Task: estimate the HSEsol result for wurtzite-derived Mg2SbN3 [Cmc21].
Answer: volume per atom 13 Å3/atom